## bare, unpassivated amorphous InGaZnO4, Ga atom (in C2H6Ga; bonded to 2 C, and to 2 O of the surface) of reacted GaMe3 (split into C2H6Ga (on O) and CH3 (on Ga)), θ = 0.86 nm⁻²
r²SCAN ΔSCF on r²SCAN+rVV10 geometries results
remark: its lab check passed, but had no case like this; one small patch, and a learned potential made the glass; other products may be lower
core-level Ga 2p3/2 binding-energy shift (relative to the substrate's own line): 0.00 eV
initial-state part of the Ga 2p3/2 shift (relative to the substrate's own line): 0.02 eV
final-state (screening) part of the Ga 2p3/2 shift (relative to the substrate's own line): -0.02 eV